Computed values

At the AM05 level, HfTa₂Nb₂C₅ (R3m) (remark: doubtful: it includes the strain energy of another functional's geometry) shows a formation enthalpy of -0.74 eV atom⁻¹. At the DFT-LDA level, CdHgCl₄ (C2/m) shows a formation enthalpy of -1.17 eV atom⁻¹.